Task: estimate the DFT-r2SCAN result for Re4MnSi2 in C2/c (no spin).
Answer: volume 13.1 Å³ per atom

Q: What does DFT-r2SCAN give for Ni4GeAs in Pnma?
A: The volume is 11.9 Å³ per atom.

Task: estimate the DFT-r2SCAN result for OsNbO4 in P21.
Answer: volume 11.2 Å³ per atom

Q: What does DFT-r2SCAN give for Mn2RhPt in Pmmm?
A: The volume is 14.2 Å³ per atom.

Task: estimate the DFT-r2SCAN result for (NO2)Zr6(SO4)5F15 in P1.
Answer: volume 17.0 Å³ per atom

Q: What does DFT-r2SCAN give for SrCu4O3 in P-1?
A: The volume is 13.8 Å³ per atom.

Task: estimate the r2SCAN+rVV10 result for Y2ZnSe4 in Fd-3m.
Answer: volume 26.5 Å³ per atom

Task: estimate the r2SCANh result for Cs3Bi2Cu3S6 in C2/m.
Answer: volume 28.2 Å³ per atom